DFT results

Mo4SeTe7 in P3m1 | LDA | formation energy: -0.26 eV per atom
B2NSb in P3m1 | r2SCAN | formation energy: 0.80 eV per atom
Fe4GeSi3 in R3 | r2SCAN (remark: doubtful: it includes the strain energy of another functional's geometry) | formation energy: -0.16 eV per atom
W3ZrGeSi7 in I4mm | PBE | formation energy: -0.27 eV per atom
PbSiCl6 in C2 | MACE-MPA-0+D3(BJ) (machine-learned potential) | formation energy: -1.25 eV per atom
wurtzite zinc monosulfide, started as wurtzite | PBEsol | formation energy: -0.81 eV per atom [experiment: ZnS (β, F-43m): formation enthalpy -203 kJ/mol]
In2GaAl3N6 in Cm | PBEsol | formation energy: -0.83 eV per atom
GaAlN2 in P4/mmm | PET-MAD-S 1.6+D3(BJ) (machine-learned potential) | formation energy: -0.90 eV per atom
Mn2PtNi5 in Pmmm | revPBE (remark: doubtful: it includes the strain energy of another functional's geometry) | formation energy: -0.15 eV per atom
YCu4Al8 in I4/mmm | rSCAN (remark: doubtful: it includes the strain energy of another functional's geometry) | formation energy: -0.34 eV per atom
Tl5Sb4Bi in I-4m2 | r²SCAN+SOC (remark: doubtful: it includes the strain energy of another functional's geometry) | formation energy: 0.09 eV per atom
Sn3WO8 in P2 | r²SCAN+rVV10 (remark: doubtful: it includes the strain energy of another functional's geometry) | formation energy: -1.92 eV per atom
TiTa3O8 in P4/mmm | MACE-MPA-0 (machine-learned potential) | formation energy: -2.69 eV per atom
In3Al2Sb5 in Imm2 | PBE (remark: doubtful: it includes the strain energy of another functional's geometry) | formation energy: -0.12 eV per atom
ScSbSTe2 in R3m | PBE+D3(BJ) | formation energy: -0.71 eV per atom
GaAl2 in P-3m1 | PET-OMAD-S (machine-learned potential) | formation energy: 0.01 eV per atom